Simulation summary

Q: What does harmonic transition-state theory on optB88-vdW//rev-vdW-DF2 give for the reaction CCHCHCHCC* → CCHCHCHC* + C* on Rh(100) (remark: the same calculation in rev-vdW-DF2 missed its lab check on barriers)?
A: The log₁₀ of the forward rate constant kf (s⁻¹) at 200 °C is 1.5, the log₁₀ of the forward rate constant kf (s⁻¹) at 300 °C is 3.6, the log₁₀ of the forward rate constant kf (s⁻¹) at 400 °C is 5.0 and the log10 of the site-normalized backward rate constant in s⁻¹ at unit coverages, 300 °C is -0.8.

Task: estimate the RPBE ΔSCF on r2SCAN+rVV10 geometries result for an O atom (bonded to S) of intact adsorbed SO2 on Ru(0001), with a full layer of H in fcc hollows (coverage 0.99 per nm²) (remark: not checked against measurements; a bond of the surface opens).
Answer: ΔBE(O 1s) vs. O bonded to S in SO2(g) (adsorbate-free surface work function Φ added) -4.82 eV

Task: estimate the rev-vdW-DF2 with HSE06 band edges result for an iridium-on-magnesium substitution in normal spinel magnesium aluminum oxide (with the pure elements as reservoirs) (remark: not checked against measurements).
Answer: formation energy ΔEf with the Fermi level at the center of the bandgap 9.37 eV and energetically most favorable charge state, Fermi level halfway between VBM and CBM 0.00 e

Q: What does DFT-HSE06 give for a lanthanum-on-hafnium substitution complexed with a tin-on-hafnium substitution in monoclinic hafnium dioxide (charge 0, spin 1/2, about C1 symmetry, nucleus: O with 3 Hf at 2.05 to 2.12 Å, 2.7 Å from the atom with the most spin)?
A: The ¹⁷O A_iso is -5.42 MHz, the anisotropic part b of the ¹⁷O hyperfine interaction (A∥ = a_iso + 2b) is -4.50 MHz, the ¹⁷O NQCC is 0.72 MHz, the asymmetry parameter of the electric-field-gradient (EFG) tensor is 0.87, the net unpaired spin inside the atomic Voronoi polyhedron is 0.025 electrons and the site-projected net spin of s character (PAW sphere) is 0.001 electrons.

Task: estimate the r2SCAN with HSE06 band edges result for a gadolinium-on-cerium substitution in ceria (cerium(IV) oxide) (in the growth that favours it most, with chemical potentials relative to the elements of -7.72 eV for Gd and -8.97 eV for Ce) (remark: the guest's 4f shell is frozen; not checked against measurements).
Answer: defect formation energy ΔHD,q (q = +2, EF = EV) -0.44 eV, defect formation energy ΔHD,q (q = +1, EF = EV) 0.37 eV, defect formation energy ΔHD,q (q = -1, EF = EV) 2.06 eV and formation energy ΔEf with the Fermi level at the center of the bandgap 0.25 eV

Q: What does HSE06-D3(BJ)//r2SCAN+rVV10 give for the etch step (*O)3SiF + HF(g) → (*O)2SiF2 + *OH (HF breaking the Si-O back bond) on amorphous SiO2 with a surface F coverage of 4.1 nm⁻² (at the Si that starts bonded to F at 1.56, O at 1.61, O at 1.62 and O at 1.64 Å, whose 1.64 Å bond breaks, 1.45 nm² cell) (remark: one edge is a state of the slab's back; one patch of a glass that a learned potential made; one site of one small amorphous model; the surface is metastable, as it has a lower form)?
A: The calculated HOMO–LUMO gap of the thin slab before the step, including surface states is 7.63 eV, the E_HOMO (slab, before reaction, vs. vacuum) is -9.82 eV, the vacuum-aligned LUMO level of the starting slab is -2.19 eV, the calculated energy gap Eg of the thin slab with its surface states at the transition state is 7.61 eV and the calculated thin-slab energy gap with the products still on the surface, taking surface states into account is 7.67 eV.

Q: What does DFT-r2SCAN give for an interstitial Y atom in amorphous SiOC with 9% C and no H (mean over cells' lowest sites) (remark: not checked against measurements; the glass is a bond-switching model)?
A: The trap level Et − Ev (0/+) is 3.68 eV.

Q: What does DD-r2SCAN give for a hafnium-on-aluminum substitution complexed with a magnesium-on-aluminum substitution in theta-aluminium oxide (in its lowest form at each charge) (remark: the supercell may bias an open shell's anisotropy; not checked against measurements)?
A: The slope of defect formation energy vs. (001) biaxial tensile strain, charge state -1, Fermi level at VBM is -427 meV/% and the formation energy change per unit tensile strain under [100] uniaxial stress, q = -1, EF at the valence band maximum is -100 meV/%.